Calculations on SrBi2 (space group C2/m) with r2SCAN+rVV10 yield a G of 14 GPa and a Young's modulus of 37 GPa.